DFT results

1. CaPtCu (001) surface (Imma): r²SCAN+rVV10 work function 3.26 eV
2. ZrTa₂C₂ (0001) surface (R-3m): r2SCAN meta-GGA work function 4.96 eV
3. GdNiGa₃Ge (116) surface (I4/mmm): r2SCAN meta-GGA work function 3.92 eV
4. CaHf₃N₄ (0001) surface (P6₃/mmc): r2SCAN meta-GGA work function 3.36 eV
5. Ti2TcCo (Fm-3m), (311) surface: r2SCAN meta-GGA work function 3.59 eV
6. delta-TaN (100) surface (Fm-3m): r2SCAN meta-GGA work function 2.85 eV [observed: TaN (phase not stated): work function 4.3 eV (film, approximate, gate metal)]
7. Nd₂Co₂Ga (011) surface (Immm): r2SCAN meta-GGA work function 2.70 eV
8. Sc₂OsZn (111) surface (Fm-3m): r2SCAN meta-GGA work function 3.34 eV
9. SrNbO3 (Pnma), (100) surface: r²SCAN+rVV10 work function 2.82 eV
10. Ca₂ScPt₇As₃ (116) surface (I-4m2): r2SCAN meta-GGA work function 4.51 eV
11. Ca2Pt2Ge (C2/c), (110) surface: r2SCAN meta-GGA work function 2.41 eV
12. Zr2AlC MAX phase (P63/mmc), (10-10) surface: DFT (PBEsol) work function 3.46 eV
13. MgCu₃Au₄ (114) surface (I4/mmm): r2SCAN meta-GGA work function 4.70 eV
14. Ta₃Ge₂ (100) surface (P4/mbm): r2SCAN meta-GGA work function 3.96 eV
15. Pd2Te (Pnma), (001) surface: r²SCAN+rVV10 work function 4.73 eV
16. MoZn₇ (110) surface (Fm-3m): r2SCAN meta-GGA work function 4.27 eV
17. W₂Al (001) surface (P4₂/mnm): r2SCAN meta-GGA work function 4.19 eV
18. CeRuB₂ (210) surface (Pnma): r2SCAN meta-GGA work function 3.25 eV
19. YAlC (101) surface (Cmcm): vdW-DF3-opt2 work function 3.82 eV
20. NaSn₂S₃ (103) surface (Immm): RPBE work function 4.29 eV
21. V4MoMn (P4/mmm), (101) surface: r2SCAN meta-GGA work function 3.63 eV
22. NbPdSi (001) surface (Pnma): r2SCAN meta-GGA work function 4.22 eV
23. Ru₂Si (210) surface (Pnma): r2SCAN meta-GGA work function 4.87 eV
24. YIr₂Si (10-12) surface (P6₃/mmc): r²SCAN+rVV10 work function 3.87 eV